DFT results

Task: estimate the PBE result for PdNi3 [C2/m] (+1.6% uniaxial strain along [001]).
Answer: first-shell Pd bond distance (max.) 2.730 Å and mean strain normal to the load axis -0.586 %

Q: What does PBEsol give for PdNiSi2 [Pmm2] (-2.25% uniaxial strain along [001])?
A: The first-shell Pd bond distance (max.) is 2.812 Å and the mean strain normal to the load axis is 0.810 %.

Task: estimate the PBE result for Ti₃CoPd₂Ge₃ [Amm2].
Answer: first-shell Pd bond distance (max.) 3.098 Å

Q: What does PBEsol give for Fe3CoPdNi [Amm2] (-0.75% uniaxial strain along [001])?
A: The first-shell Pd bond distance (max.) is 2.589 Å and the mean strain normal to the load axis is 0.306 %.